further Si atom added to Ru(0001) with an existing Si coverage of 12.6 atoms nm⁻², 1.59 nm² cell
functional: RPBE//rev-vdW-DF2
remark: the same calculation in rev-vdW-DF2 missed its lab check on clean surfaces; the layer has a lower arrangement that the search missed; the search may have missed a lower arrangement of the layer; the clean surface's cell may differ in width
change in adsorption energy from the clean surface (positive if weaker): 0.27 eV

CH3CHOH adsorbed on Rh(111) precovered with 1.9 (EtCp) per nm², 1.57 nm² cell
functional: rev-vdW-DF2
remark: this method missed its lab check on clean surfaces; the clean surface's cell may differ in width
change in adsorption energy from the clean surface (positive if weaker): 0.22 eV

AlH3(N(CH3)3) adsorbed on Al-terminated RuAl(100) precovered with 1.9 dmbd per nm², 1.61 nm² cell, dmbd: 2,3-dimethylbutadiene
functional: r²SCAN+rVV10//rev-vdW-DF2
remark: the same calculation in rev-vdW-DF2 missed its lab check on clean surfaces; the clean surface's cell may differ in width
change in adsorption energy from the clean surface (positive if weaker): 0.10 eV

Pt(CH3)2(CO)2 adsorbed on Si-terminated PtSi(011) (axes b < a < c) precovered with 3.8 CH3 per nm², 1.58 nm² cell
functional: r²SCAN+rVV10//rev-vdW-DF2
remark: the same calculation in rev-vdW-DF2 missed its lab check on clean surfaces; it may split as it lands
change in adsorption energy from the clean surface (positive if weaker): 0.10 eV

MoBr4 adsorbed on Mo(110) precovered with 14.3 Al per nm², 1.12 nm² cell
functional: rev-vdW-DF2
remark: this method missed its lab check on clean surfaces; it may split as it lands; an adsorbed state may be short-lived; the clean surface was searched harder than the layer
change in adsorption energy from the clean surface (positive if weaker): 2.61 eV

SiH$_{3}$SiH$_{2}$SiH$_{2}$ adsorbed on the Ni/Si-terminated (111) surface of NiSi precovered with 1.9 dmap per nm², 1.54 nm² cell, dmap: 1-dimethylamino-2-propoxide
functional: r²SCAN+rVV10//rev-vdW-DF2
remark: the same calculation in rev-vdW-DF2 missed its lab check on clean surfaces; the layer has a lower arrangement that the search missed; the clean surface's cell may differ in width
change in adsorption energy from the clean surface (positive if weaker): 0.28 eV

HI adsorbed on Al-terminated θ-CuAl2(001) precovered with 6.8 I per nm², 1.46 nm² cell
functional: r²SCAN+rVV10//rev-vdW-DF2
remark: the same calculation in rev-vdW-DF2 missed its lab check on clean surfaces; an adsorbed state may be short-lived
change in adsorption energy from the clean surface (positive if weaker): 0.03 eV

SiH2Cl2 adsorbed on Ru/Si-terminated CsCl-type RuSi(110) precovered with 12.3 O per nm², 0.97 nm² cell
functional: r²SCAN+rVV10//rev-vdW-DF2
remark: the same calculation in rev-vdW-DF2 missed its lab check on clean surfaces; the surface itself rearranges; it may split as it lands; an adsorbed state may be short-lived; the layer has a lower arrangement that the search missed; the search may have missed a lower arrangement of the layer; may include a further rebuilding of the surface; it binds differently on the clean surface
change in adsorption energy from the clean surface (positive if weaker): 1.42 eV

Al(CH$_{3}$)$_{2}$Cl adsorbed on the I-precovered (5.2 nm⁻²), Al/Sc-terminated Al$_{3}$Sc(111) surface, 1.16 nm² cell
functional: optB88-vdW//rev-vdW-DF2
remark: the same calculation in rev-vdW-DF2 missed its lab check on clean surfaces; the layer rearranges into a higher form than its reference, and a lower one may exist; an adsorbed state may be short-lived
change in adsorption energy from the clean surface (positive if weaker): 0.46 eV

Al(C$_{2}$H$_{5}$)$_{3}$ on Al/Ni-terminated NiAl(110) with 3.0 Me-amd nm⁻² preadsorbed, 1.64 nm² cell, Me-amd: N,N'-dimethylacetamidinate
functional: r²SCAN+rVV10//rev-vdW-DF2
remark: the same calculation in rev-vdW-DF2 missed its lab check on clean surfaces; the clean surface's cell may differ in width; it binds differently on the clean surface
change in adsorption energy from the clean surface (positive if weaker): 0.77 eV

Co(CH$_{2}$CHCH$_{2}$)(CO)$_{3}$(ads) on (Co,Si)-terminated CoSi(100) with CH$_{2}$CHCH$_{2}$(ads) already present at 2.6 nm⁻², 1.56 nm² cell
functional: optB88-vdW//rev-vdW-DF2
remark: the same calculation in rev-vdW-DF2 missed its lab check on clean surfaces; an adsorbed state may be short-lived
change in adsorption energy from the clean surface (positive if weaker): 0.41 eV

IrCp(CO)2 adsorbed on Ir(111) precovered with 5.6 NH per nm², 1.61 nm² cell
functional: rev-vdW-DF2
remark: this method missed its lab check on clean surfaces; the layer rearranges into a lower form than its reference; an adsorbate's ring lies on the surface, and has nearly left its metal; the layer has a lower arrangement that the search missed; the search may have missed a lower arrangement of the layer; it binds differently on the clean surface
change in adsorption energy from the clean surface (positive if weaker): 1.11 eV

MoCl$_{4}$ on Si-terminated Mo$_{3}$Si(110) with 7.4 preadsorbed CH$_{3}$ per nm², 1.35 nm² cell
functional: optB88-vdW//rev-vdW-DF2
remark: the same calculation in rev-vdW-DF2 missed its lab check on clean surfaces; it may split as it lands; the layer has a lower arrangement that the search missed; it binds differently on the clean surface
change in adsorption energy from the clean surface (positive if weaker): 2.72 eV

SiH$_{3}$N(CH$_{3}$)$_{2}$ on TaSi$_{2}$(10$\bar{1}$2) with Si termination and an I precoverage of 6.5 per nm², 1.53 nm² cell
functional: r²SCAN+rVV10//rev-vdW-DF2
remark: the same calculation in rev-vdW-DF2 missed its lab check on clean surfaces; the surface itself rearranges; an adsorbed state may be short-lived; it may split as it lands; the search may have missed a lower arrangement of the layer; it binds differently on the clean surface
change in adsorption energy from the clean surface (positive if weaker): 1.36 eV

TiBr4 adsorbed on Si-terminated C54-TiSi2(111) precovered with 8.8 CH3 per nm², 1.36 nm² cell
functional: RPBE//rev-vdW-DF2
remark: the same calculation in rev-vdW-DF2 missed its lab check on clean surfaces; the surface itself rearranges; an adsorbed state may be short-lived; may include a further rebuilding of the surface; it binds differently on the clean surface
change in adsorption energy from the clean surface (positive if weaker): -0.42 eV

WOCl3 adsorbed on Si-terminated tetragonal WSi2(112) precovered with 14.5 Si per nm², 1.24 nm² cell
functional: RPBE//rev-vdW-DF2
remark: the same calculation in rev-vdW-DF2 missed its lab check on clean surfaces; the surface itself rearranges; the layer rearranges into a lower form than its reference; an adsorbed state may be short-lived; the search may have missed a lower arrangement of the layer
change in adsorption energy from the clean surface (positive if weaker): 0.21 eV

Al(CH$_{3}$)$_{3}$ on Al-terminated Al$_{3}$Ti(110) with 3.6 preadsorbed CH$_{3}$CH(CH$_{3}$)O per nm², 1.4 nm² cell
functional: RPBE//rev-vdW-DF2
remark: the same calculation in rev-vdW-DF2 missed its lab check on clean surfaces; an adsorbed state may be short-lived; it binds differently on the clean surface
change in adsorption energy from the clean surface (positive if weaker): 0.37 eV

SiH$_{3}$SiH$_{2}$SiH$_{2}$ on NbSi$_{2}$(10$\bar{1}$2) with Si termination and an I precoverage of 5.2 per nm², 1.53 nm² cell
functional: optB88-vdW//rev-vdW-DF2
remark: the same calculation in rev-vdW-DF2 missed its lab check on clean surfaces; the layer rearranges into a higher form than its reference, and a lower one may exist; an adsorbed state may be short-lived
change in adsorption energy from the clean surface (positive if weaker): 0.60 eV

SiH$_{3}$N(CH$_{3}$)$_{2}$ on Ni-terminated δ-Ni$_{2}$Si(100) (b < a < c setting) with 2.9 CH$_{2}$CHCH$_{2}$ nm⁻² preadsorbed, 1.05 nm² cell
functional: rev-vdW-DF2
remark: this method missed its lab check on clean surfaces; the layer rearranges into a higher form than its reference, and a lower one may exist; it may split as it lands; an adsorbed state may be short-lived
change in adsorption energy from the clean surface (positive if weaker): 0.91 eV